Computed values

Crystal, Symmetry, System, Method, Remark, Result
TiTaWAl, F-43m, "(110) surface, 6.7 Å film", PBEsol, -, work function 4.61 eV
L12 Cu3Pt, -, "Bi substituting for Cu, 1 in 24", PET-OMAD-S (machine-learned potential), -, substitution energy 0.81 eV
GaPdRhBa2, P4/nmm, "(100) surface plane, 8.9 Å film", HSE06, -, work function 2.62 eV
LaCu2GaSn, P4/nmm, "(100) surface, 8.7 Å film", r²SCAN+SOC, "doubtful: the cells may differ in a second way, such as a distortion that only some of them made, so their differences needn't come from the stated change", work function 4.03 eV
Y8GaAl2, P-1, "neutral Al interstitial, 33-atom cell, from the pure elements", rev-vdW-DF2, doubtful: it includes the strain energy of another functional's geometry, defect formation energy -0.13 eV
MoNbSi2C4, P3m1, "Sb substituting for Si (site 1 of 2), 1 in 8", PBEsol, -, substitution energy 2.72 eV
Fe2CoSe4, C2/m, -, BEEF-vdW, -, net moment 0.38 μB/atom
brownmillerite-type Al2Ca2O5, -, "Ag substituting for Ca, 1 in 8", PBEsol+SOC, -, "net spin moment of the cell 0.996 μB; largest spin moment on one atom 0.358 μB; largest orbital moment on one atom, in size 0.102 μB"
SnKH, Ama2, -, PBEsol, -, volume 26.6 Å³/atom
CoTi2Ge, Pmc2_1, -, PBEsol, -, volume 14.4 Å³/atom
Pt3Mg4, R-3m, "(0001) surface plane, 21.2 Å film", PBEsol, -, work function 3.33 eV
In2CaO4, Cmcm, -, PBEsol, -, volume 12.6 Å³/atom